Calculated properties

Formula	Symmetry	System	Method	Result
ordered AlP₀.₂As₀.₈	Cm, monoclinic	(010) slab, thickness t = 8.0 Å	DFT-PBEsol	ionization energy 5.46 eV
yttrium dialuminide	Fd-3m, cubic	substitutional Lu on the Y site, 1 in every 8 substituted	DFT-r2SCAN	lattice constant a 7.836 Å; mean distance from the doped site to its 16 nearest neighbours 3.274 Å; change in volume per atom -0.694 %